H_N at the 180° domain wall parallel to (11-20) in hexagonal wurtzite AlN ((11-20) armchair IDB, defect in the +2 charge state, 107 Å² of wall per defect, wall constrained to stay flat while moving) was studied in HSE06 on r²SCAN+rVV10 geometries (remark: not checked against measurements), where its domain-wall propagation barrier in the absence of the defect, at equal wall area equals 2.017 eV.